{"formula": "gaseous CoCl2(NH2)⁺", "case": "sextet, cation of: amidodichlorocobalt", "xc": "r2SCAN-D4//ωB97X-D3(BJ)", "remark": "the quartet is spin-contaminated, so the true gap may differ much", "electronic energy gap (quartet minus sextet) [eV]": 0.82}
{"formula": "gaseous Fe(O2CH)2⁺", "case": "sextet, cation of: bis(formato)iron", "xc": "ωB97M-V//ωB97X-D3(BJ)", "electronic energy gap (quartet minus sextet) [eV]": 0.36}
{"formula": "gaseous FeO⁺", "case": "sextet, cation of: iron monoxide", "xc": "PBE0-D3(BJ)//ωB97X-D3(BJ)", "remark": "the quartet is spin-contaminated, so the true gap may differ much", "electronic energy gap (quartet minus sextet) [eV]": 0.33}
{"formula": "gaseous MnMe(CO)3⁺", "case": "sextet, cation of: tricarbonyl(methyl)manganese", "xc": "r2SCAN-D4//ωB97X-D3(BJ)", "remark": "a ground state's spin is unsure", "electronic energy gap (quartet minus sextet) [eV]": -0.16}
{"formula": "gaseous Cr(PF3)⁻", "case": "sextet, anion of: (trifluorophosphine)chromium", "xc": "PBE0-D3(BJ)//ωB97X-D3(BJ)", "remark": "the quartet is spin-contaminated, so the true gap may differ much", "electronic energy gap (quartet minus sextet) [eV]": 0.47}
{"formula": "gaseous Cr(CO)3⁻", "case": "sextet, anion of: tricarbonylchromium", "xc": "PBE0-D3(BJ)//ωB97X-D3(BJ)", "remark": "the quartet is spin-contaminated, so the true gap may differ much; a ground state's spin is unsure", "electronic energy gap (quartet minus sextet) [eV]": 0.17}
{"formula": "gaseous FeBr2(CO)2⁺", "case": "sextet, cation of: dibromodicarbonyliron", "xc": "B2GP-PLYP-D3(BJ)//ωB97X-D3(BJ)", "remark": "a ground state's spin is unsure", "electronic energy gap (quartet minus sextet) [eV]": 0.29}
{"formula": "gaseous Cr(PF3)2⁻", "case": "sextet, anion of: bis(trifluorophosphine)chromium", "xc": "PBE0-D3(BJ)//ωB97X-D3(BJ)", "remark": "the quartet is spin-contaminated, so the true gap may differ much", "electronic energy gap (quartet minus sextet) [eV]": 0.60}
{"formula": "gaseous Mo(C2H4)⁺", "case": "sextet, cation of: (ethylene)molybdenum", "xc": "B2GP-PLYP-D3(BJ)//ωB97X-D3(BJ)", "electronic energy gap (quartet minus sextet) [eV]": 0.53}
{"formula": "gaseous FeOCl2⁻", "case": "sextet, anion of: dichlorooxoiron", "xc": "B2GP-PLYP-D3(BJ)//ωB97X-D3(BJ)", "remark": "the quartet is spin-contaminated, so the true gap may differ much", "electronic energy gap (quartet minus sextet) [eV]": 0.41}
{"formula": "gaseous ReH2", "case": "name: rhenium dihydride", "xc": "r2SCAN-D4//ωB97X-D3(BJ)", "remark": "a ground state's spin is unsure", "electronic energy gap (quartet minus sextet) [eV]": 0.26}
{"formula": "gaseous Mo(CO)(N2)⁺", "case": "sextet, cation of: carbonyl(dinitrogen)molybdenum", "xc": "ωB97M-V//ωB97X-D3(BJ)", "electronic energy gap (quartet minus sextet) [eV]": 0.56}
{"formula": "gaseous WI2⁻", "case": "sextet, anion of: tungsten diiodide", "xc": "B2GP-PLYP-D3(BJ)//ωB97X-D3(BJ)", "electronic energy gap (quartet minus sextet) [eV]": 0.48}
{"formula": "gaseous MoMeF⁻", "case": "sextet, anion of: fluoro(methyl)molybdenum", "xc": "PBE0-D3(BJ)//ωB97X-D3(BJ)", "remark": "a ground state's spin is unsure", "electronic energy gap (quartet minus sextet) [eV]": 0.36}
{"formula": "gaseous Mo(CO)(CNMe)⁺", "case": "sextet, cation of: carbonyl(methyl isocyanide)molybdenum", "xc": "PBE0-D3(BJ)//ωB97X-D3(BJ)", "electronic energy gap (quartet minus sextet) [eV]": 0.24}
{"formula": "gaseous MoCl(NH2)⁻", "case": "sextet, anion of: amidochloromolybdenum", "xc": "r2SCAN-D4//ωB97X-D3(BJ)", "remark": "a ground state's spin is unsure", "electronic energy gap (quartet minus sextet) [eV]": 0.48}
{"formula": "gaseous Re(NMe2)⁺", "case": "sextet, cation of: (dimethylamido)rhenium", "xc": "B2GP-PLYP-D3(BJ)//ωB97X-D3(BJ)", "remark": "a ground state's spin is unsure", "electronic energy gap (quartet minus sextet) [eV]": 0.20}
{"formula": "gaseous Mo(C2H4)(CO)⁺", "case": "sextet, cation of: carbonyl(ethylene)molybdenum", "xc": "r2SCAN-D4//ωB97X-D3(BJ)", "remark": "a ground state's spin is unsure", "electronic energy gap (quartet minus sextet) [eV]": -0.10}
{"formula": "gaseous W(CO)(N2)⁺", "case": "sextet, cation of: carbonyl(dinitrogen)tungsten", "xc": "ωB97M-V//ωB97X-D3(BJ)", "electronic energy gap (quartet minus sextet) [eV]": 0.47}
{"formula": "gaseous CoF2Cl⁺", "case": "sextet, cation of: chlorodifluorocobalt", "xc": "B2GP-PLYP-D3(BJ)//ωB97X-D3(BJ)", "remark": "the quartet is spin-contaminated, so the true gap may differ much; a ground state's spin is unsure", "electronic energy gap (quartet minus sextet) [eV]": 0.06}
{"formula": "gaseous MoHCl⁺", "case": "sextet, rearranged, cation of: chlorohydridomolybdenum", "xc": "r2SCAN-D4//ωB97X-D3(BJ)", "electronic energy gap (quartet minus sextet) [eV]": 0.40}
{"formula": "gaseous FeCl2(CO)⁺", "case": "sextet, cation of: carbonyldichloroiron", "xc": "r2SCAN-D4//ωB97X-D3(BJ)", "electronic energy gap (quartet minus sextet) [eV]": 0.27}
{"formula": "gaseous FeF2(CO)3⁺", "case": "sextet, cation of: tricarbonyldifluoroiron", "xc": "ωB97M-V//ωB97X-D3(BJ)", "remark": "a ground state's spin is unsure", "electronic energy gap (quartet minus sextet) [eV]": 0.03}
{"formula": "gaseous Mo(PF3)2⁺", "case": "sextet, cation of: bis(trifluorophosphine)molybdenum", "xc": "PBE0-D3(BJ)//ωB97X-D3(BJ)", "remark": "a ground state's spin is unsure", "electronic energy gap (quartet minus sextet) [eV]": 0.14}
{"formula": "gaseous CoF2(NH2)⁺", "case": "sextet, cation of: amidodifluorocobalt", "xc": "ωB97M-V//ωB97X-D3(BJ)", "remark": "the quartet is spin-contaminated, so the true gap may differ much; a ground state's spin is unsure", "electronic energy gap (quartet minus sextet) [eV]": 0.11}
{"formula": "gaseous Re(NMe2)⁻", "case": "sextet, anion of: (dimethylamido)rhenium", "xc": "B2GP-PLYP-D3(BJ)//ωB97X-D3(BJ)", "electronic energy gap (quartet minus sextet) [eV]": 0.49}
{"formula": "gaseous MnOCl⁺", "case": "sextet, rearranged, cation of: chlorooxomanganese", "xc": "PBE0-D3(BJ)//ωB97X-D3(BJ)", "remark": "the quartet is spin-contaminated, so the true gap may differ much; a ground state's spin is unsure", "electronic energy gap (quartet minus sextet) [eV]": 0.12}
{"formula": "gaseous Fe(allyl)", "case": "name: (allyl)iron", "xc": "ωB97M-V//ωB97X-D3(BJ)", "remark": "a ground state's spin is unsure", "electronic energy gap (quartet minus sextet) [eV]": -0.06}
{"formula": "gaseous MoH2⁻", "case": "sextet, anion of: molybdenum dihydride", "xc": "ωB97M-V//ωB97X-D3(BJ)", "remark": "the quartet is spin-contaminated, so the true gap may differ much", "electronic energy gap (quartet minus sextet) [eV]": 0.55}
{"formula": "gaseous MoF2⁻", "case": "sextet, anion of: molybdenum difluoride", "xc": "r2SCAN-D4//ωB97X-D3(BJ)", "remark": "a ground state's spin is unsure", "electronic energy gap (quartet minus sextet) [eV]": 0.54}
{"formula": "gaseous Fe(OH)(Me-amd)⁺", "case": "sextet, cation of: (N,N'-dimethylacetamidinato)(hydroxo)iron", "xc": "ωB97M-V//ωB97X-D3(BJ)", "remark": "the quartet is spin-contaminated, so the true gap may differ much", "electronic energy gap (quartet minus sextet) [eV]": 0.30}
{"formula": "gaseous Mn(allyl)⁺", "case": "sextet, cation of: (allyl)manganese", "xc": "r2SCAN-D4//ωB97X-D3(BJ)", "remark": "the quartet is spin-contaminated, so the true gap may differ much", "electronic energy gap (quartet minus sextet) [eV]": 0.27}